Computed values

With r2SCAN+U, we obtain for Br6I2Na3U in C2/m, monoclinic a local magnetic moment on U of 1.33 μ_B.